First-principles data

YLuNb2O8 [P1]; DFT (PBEsol) (remark: doubtful: it includes the strain energy of another functional's geometry); energy of mixing from YNbO4 and LuNbO4 in the P21 structure 0.768 meV/atom
ZrTa2C3 [Pmmn], (010) surface, 9.1 Å thick film; DFT (PBE); work function 3.44 eV